Calculated properties

Task: estimate the GGA-PBEsol result for the BaPdO₃ (112̄0) surface (space group P6₃mc) (11.3 Å film).
Answer: E_surf 0.71 J m-2

Task: estimate the vdW-DF-cx result for a neutral Os vacancy in OsSi (space group Pm-3m) (32-atom cell).
Answer: electronic DOS in a window of about ±0.4 eV centered on the Fermi energy 0.260 states/eV per atom

Task: estimate the HSE result for the FeCo₄Ni₄ (001) surface (space group I4/mmm) (3.5 Å film) (remark: doubtful: it includes the strain energy of another functional's geometry).
Answer: E_surf 1.70 J m-2

Q: What does HSE give for a film with its surfaces parallel to the (010) planes of BaSr₂FeO₅ (about 12 Å thick (on the ordered crystal's own axes), with S for the outermost O)?
A: The magnetization M is 0.56 μB/atom.

Q: What does r²SCAN give for the Ag₃TeSe₄ (010) surface (space group Pmn2₁) (14.5 Å film)?
A: The WF is 5.59 eV.

Q: What does LDA give for the Cu₂HgSiSe₂Te₂ (110) surface (space group Fmm2) (14.8 Å film)?
A: The electronic DOS in a window of about ±0.2 eV centered on the Fermi energy is 0.564 states/eV per atom.

Task: estimate the GGA-PBEsol result for Sb substituting for Cu in Cu2SiS3 (space group Cmc21) (1 in 12).
Answer: substitution energy 2.71 eV

Task: estimate the r²SCAN result for a film with its surfaces parallel to the (001) planes of ZrAuAl₂ (about 13 Å thick (on the ordered crystal's own axes), with Sn for the outermost Al).
Answer: electronic DOS in a window of about ±0.2 eV centered on the Fermi energy 0.481 states/eV per atom

Task: estimate the BEEF-vdW result for the Pd_{Zn} defect in Y₅Zn₂Bi (space group I4/mcm) (1 in 8) (remark: doubtful: it includes the strain energy of another functional's geometry).
Answer: substitution energy -0.99 eV

Task: estimate the r²SCAN result for the neutral V_{In} defect (site 5 of 5) in ordered In₀.₆₂₅Al₀.₃₇₅As (space group Pm) (32-atom cell, from the pure elements) (remark: doubtful: it includes the strain energy of another functional's geometry).
Answer: energy of formation 3.82 eV

Q: What does HSE give for TiCr₂Mn (space group F4̄3m)?
A: The electronic DOS in a window of about ±0.4 eV centered on the Fermi energy is 0.628 states/eV per atom.

Task: estimate the r²SCAN result for the Sc_{Zr} defect in Zr₃TiWSi₃ (space group P6̄c2) (1 in 12).
Answer: electronic DOS in a window of about ±0.4 eV centered on the Fermi energy 0.524 states/eV per atom

Task: estimate the GGA-PBEsol result for Hf₂Al (space group P6₃/mmc).
Answer: bulk modulus B 119 GPa

Q: What does SOGGA11 give for the Pt_{Au} defect in CaY₂Au₂CuIn₃ (space group Cm) (1 in 6)?
A: The electronic DOS in a window of about ±0.4 eV centered on the Fermi energy is 0.487 states/eV per atom.

Task: estimate the GGA-PBEsol result for the Ge_{Si} defect in FeAl₆Si₂ (space group P6̄2m) (1 in 6).
Answer: electronic DOS in a window of about ±0.4 eV centered on the Fermi energy 0.365 states/eV per atom

Q: What does r²SCAN give for Ca2CuGe2 (space group C2/m)?
A: The computed band gap is 0.00 eV.